When Lu2MoO6 (P321) is calculated with r2SCANh (remark: without LO-TO splitting), the top optical phonon is 815 cm⁻¹.
When kesterite Ag2ZnGeS4 (I-4) is calculated with r²SCAN (remark: without LO-TO splitting), the top optical phonon is 373 cm⁻¹.
We ran r2SCAN0 on double perovskite Ba2ErSbO6 (remark: without LO-TO splitting) and found that its top optical phonon is 802 cm⁻¹.
When Ba2HgO2I2 (C2/m) is calculated with HSEsol (remark: without LO-TO splitting), the top optical phonon is 582 cm⁻¹.